Simulation summary

| Formula | Case | Theory | Remark | Result |
|---|---|---|---|---|
| non-crystalline InGaZnO4 | H atom (neighbours In at 1.69 Å (which has 4 O); nearest O at 2.56 and 2.70 Å; H at 2.24 Å) at an O vacancy holding two H (charge 0; as two H on metals; the missing O was bonded to 2 In and 1 Ga; nearest metals In at 2.0 Å, Ga at 2.0 Å, In at 2.9 Å, Ga at 3.6 Å and Ga at 3.9 Å) | DFT-r2SCAN | such values missed their lab check, which had only other elements; a learned potential made the glass; includes a lasting rearrangement of the glass | electric quadrupole coupling constant C_Q of the ²H nucleus 0.065 MHz; η (EFG) 0.04 |
| bare C54-TiSi2(001) | reaction Ru(dmpd)2 → Ru(dmpd)* + dmpd* (with further changes of bonds; Ru(dmpd)2 = bis(2,4-dimethylpentadienyl)ruthenium), 1.57 nm² cell | optB88-vdW//r²SCAN+rVV10 | r2SCAN+rVV10 missed its lab check on barriers; a higher saddle may lie on the way; other bonds change too; the saddle may be that of another motion; the slab has a lower form | ETS − E(separated reactants) -1.92 eV |
| gas-phase reaction BiH2(NCO) → BiH2 + NCO | - | a collision-limit estimate on PBE0-D3(BJ) | not checked against measurements | log10 of an upper bound on the high-pressure rate constant in s⁻¹ at 200 °C -13.3; log10 of an upper bound on the high-pressure rate constant in s⁻¹ at 300 °C -7.9; log10 of an upper bound on the high-pressure rate constant in s⁻¹ at 400 °C -4.1 |
| wurtzite AlN co-doped with Zn (8.33% of cation sites) and Ti (8.33% of cation sites) | zero stress, single Al40Zn4Ti4N48 SQS, lowest-energy unconstrained switching path found, 48 f.u. reversed | r²SCAN+rVV10 | - | transition-state volume per cation 21.64 Å^3; c/a ratio at the saddle point 1.600; computed E_gap (at the transition state) 1.98 eV |